Calculated properties

formula	space group	theory	modulus of the scandium nuclear quadrupole coupling e²Qq/h [MHz]	highest zero-field quadrupole resonance frequency of the Sc nuclei [MHz]	principal EFG component Vzz at the Cr site [×10²¹ V/m²]	(Vxx − Vyy)/Vzz at the Cr site	modulus of the chromium nuclear quadrupole coupling e²Qq/h [MHz]	highest zero-field quadrupole resonance frequency of the Cr nuclei [MHz]
CrScSr₂O₆	C2/m, no. 12	r2SCAN+U	5.06	1.07	-7.47	0.86	27.1	15.1